At the HSE level, C on Si's site with added H near the interface of SiO2 on Si(001) (model 3) (3.6 Å into the Si from interface 1) (remark: one site in one model; not checked against measurements) shows a defect binding energy (positive if binding is favorable) relative to H_i placed 8.3 Å inside the Si, with the Fermi energy at the VBM of Si of 0.72 eV, a binding energy E<sub>b</sub> vs. H_i located 8.3 Å into the Si (E<sub>F</sub> at mid-gap of Si, positive = bound) of 1.28 eV and a H binding energy referenced to an interstitial site 8.3 Å inside the Si (Fermi energy at the CBM of Si, positive if favorable) of 1.38 eV.